Simulation summary

Task: estimate the DD-PBE0 on HSE06 geometries result for an Al$_{\mathrm{i}}$ center in corundum (alumina) (charge 0, spin 1/2, about C3 symmetry, nucleus: Al with 3 O at 1.80 Å and 1 Al at 2.24 Å, part of the defect, 2.42 Å from the atom with the most spin) (remark: the state is in doubt).
Answer: e²qQ/h of ²⁷Al -25.6 MHz and Voronoi atomic spin population ρ 0.308 electrons

Q: What does r2SCAN on HSE06 geometries give for an Al$_{\mathrm{N}}$ center in aluminum nitride (charge 0, spin 1, about C3v symmetry, nucleus: Al with 3 N at 1.86 to 1.87 Å and 1 Al at 2.32 Å, 2.32 Å from the atom with the most spin, mean of 3 alike)?
A: The e²qQ/h of ²⁷Al is 5.22 MHz and the Voronoi atomic spin population ρ is 0.220 electrons.